orthorhombic HfZr2PtAuNiAl3 (Imm2) / r2SCAN meta-GGA / mass per unit volume: 9.537 g/cm^3 / average nearest-neighbor distance: 2.617 angstrom / a-axis lattice constant: 7.878 angstrom / lattice parameter b: 11.63 angstrom / cell length c: 6.784 angstrom / mean interatomic distance between platinum and its 9 nearest neighbouring atoms: 2.760 angstrom
monoclinic Ir2SbAsTe2 (P21) / HSE06 hybrid DFT / mass per unit volume: 11.15 g/cm^3 / average nearest-neighbor distance: 2.576 angstrom / a-axis lattice constant: 6.287 angstrom / lattice parameter b: 6.286 angstrom / cell length c: 6.304 angstrom / conventional-cell β: 91.11 °
Li4Sn2SO5 (Cm) / DFT (PBEsol) / mass per unit volume: 3.930 g/cm^3 / average nearest-neighbor distance: 1.988 angstrom / a-axis lattice constant: 5.754 angstrom / lattice parameter b: 10.35 angstrom / cell length c: 5.355 angstrom / conventional-cell β: 90.37 °
RuPt7Al8 (Pm-3m) / r2SCAN meta-GGA / mass per unit volume: 12.29 g/cm^3 / average nearest-neighbor distance: 2.635 angstrom / a-axis lattice constant: 6.103 angstrom / mean interatomic distance between ruthenium and its 8 nearest neighbouring atoms: 2.627 angstrom / mean interatomic distance between platinum and its 8 nearest neighbouring atoms: 2.645 angstrom
tetragonal ZrTiSi2O8 (I-4) / r2SCAN meta-GGA / mass per unit volume: 4.770 g/cm^3 / average nearest-neighbor distance: 1.722 angstrom / mean interatomic distance between zirconium and its 8 nearest neighbouring atoms: 2.191 angstrom / mean interatomic distance between titanium and its 8 nearest neighbouring atoms: 2.124 angstrom
tetragonal Hf4Ta3NbN4 (I4mm) / r2SCAN meta-GGA / mass per unit volume: 13.81 g/cm^3 / average nearest-neighbor distance: 2.163 angstrom / a-axis lattice constant: 4.671 angstrom / cell length c: 15.50 angstrom / average Nb nearest-neighbor distance: 2.171 angstrom / average Ta nearest-neighbor distance: 2.150 angstrom
triclinic Pt5PdTe4S8 (P1) / r2SCAN+D3(BJ) / mass per unit volume: 8.029 g/cm^3 / average nearest-neighbor distance: 2.447 angstrom / a-axis lattice constant: 6.383 angstrom / lattice parameter b: 6.385 angstrom / cell length c: 11.04 angstrom / mean interatomic distance between sulfur and its 3 nearest neighbouring atoms: 2.429 angstrom
TaTi3Ru2Rh2Co4Al4 (Fmm2) / DFT (PBEsol) / mass per unit volume: 8.544 g/cm^3 / average nearest-neighbor distance: 2.560 angstrom / a-axis lattice constant: 8.380 angstrom / lattice parameter b: 8.380 angstrom / cell length c: 11.91 angstrom / mean interatomic distance between titanium and its 8 nearest neighbouring atoms: 2.566 angstrom
FePtAu4 (C2/m) / r2SCAN meta-GGA / mass per unit volume: 17.45 g/cm^3 / average nearest-neighbor distance: 2.772 angstrom / a-axis lattice constant: 12.43 angstrom / lattice parameter b: 2.913 angstrom / cell length c: 5.608 angstrom / conventional-cell β: 103.1 °
monoclinic tantalum pentoxide (C2/m) / HSE06 hybrid DFT / mass per unit volume: 5.809 g/cm^3 / lattice parameter b: 6.675 angstrom / conventional-cell β: 131.7 ° / mean interatomic distance between tantalum and its 5 nearest neighbouring atoms: 1.924 angstrom [measured: Ta2O5 (α (tetragonal)): density = 8.37 g/cm³ (296 K)]
orthorhombic YBi3O4Se2 (Amm2) / HSE06 hybrid DFT / mass per unit volume: 8.577 g/cm^3 / average nearest-neighbor distance: 2.454 angstrom / a-axis lattice constant: 5.453 angstrom / lattice parameter b: 5.453 angstrom / cell length c: 12.21 angstrom / mean interatomic distance between bismuth and its 4 nearest neighbouring atoms: 2.287 angstrom
tetragonal Mg2GePbP4 (I-4) / r2SCAN meta-GGA / mass per unit volume: 3.890 g/cm^3 / average nearest-neighbor distance: 2.421 angstrom / a-axis lattice constant: 5.846 angstrom / cell length c: 11.30 angstrom / mean interatomic distance between magnesium and its 4 nearest neighbouring atoms: 2.543 angstrom